First-principles data

isolated slab with 6 metal-atom layers built from bulk P21/c ZrO$_{2}$ in the (111) orientation, bare, doped with 2 N for O and 1 O vacancy per 49 Å² cell, dopants in the second cation layer
functional: LDA on r2SCAN+rVV10 geometries
remark: the same calculation in r2SCAN+rVV10 missed its lab check; includes a lasting rearrangement of the host; includes a move of the O vacancy to the surface
segregation energy from the film's middle (negative if favorable): -0.359 eV per N